{"formula": "orthorhombic Rb7CaLu6F27", "sg": "No. 71", "xc": "r2SCAN, of the electrons alone, at long wavelengths", "refr. index": 1.405, "refractive index anisotropy (Δn)": 0.003}
{"formula": "orthorhombic CdHSI", "sg": "No. 31", "xc": "r2SCAN, of the electrons alone, at long wavelengths", "refr. index": 2.230, "refractive index anisotropy (Δn)": 0.069}